Simulation summary

NiAl2 (C2/m), (100) surface, 19.2 Å slab | LDA (remark: doubtful) | density of electronic states g(E) within roughly 0.2 eV on either side of the Fermi level: 0.481 states/eV per atom
CaAu3Zn3 (P6_3/m), (0001) surface, 10.5 Å slab | r²SCAN (remark: doubtful) | density of electronic states g(E) within roughly 0.2 eV on either side of the Fermi level: 0.294 states/eV per atom
Hf2Si, (10-10) surface slab, film thickness ~12 Å | GGA-PBEsol | density of electronic states g(E) within roughly 0.2 eV on either side of the Fermi level: 0.755 states/eV per atom
Mn2Fe3Ni2 (C2/m) | LDA (remark: not the ground state) | density of electronic states g(E) within roughly 0.2 eV on either side of the Fermi level: 1.446 states/eV per atom | spin polarization near EF: -1.36 % | largest single-site spin moment (m_max): 0.925 μ_B